Calculated properties

When plasma-free ALD of Ir metal on Ir(111) with IrH(CO)4 and cyclohexa-1,3-diene (doses: 10 Pa for 2 s then 100 Pa for 10 s, with 5 s purges, chd: 1,3-cyclohexadiene) is calculated with a mean-field microkinetic model on rev-vdW-DF2 (worse than guessing on published processes) (remark: this model missed its lab check; the model has no sink for the precursor's carbon, so any that stays limits growth; unlimited, CVD-like growth from an endless supply of gas, with solid C favoured), the net number of Ir atoms deposited per unit area per cycle at 300 °C is 25000 atoms/nm² and the net number of Ir atoms deposited per unit area per cycle at 400 °C is 120000 atoms/nm².